Simulation summary

## Sr3Ag2Mg2P4 (P-3m1)
HSE results
calculated smallest valence-to-conduction band gap at the same k-point: 1.286 eV
Hill shear modulus: 40.80 GPa
E_Hill: 99.48 GPa
C11: 129.2 GPa
C12: 41.53 GPa
C13: 27.59 GPa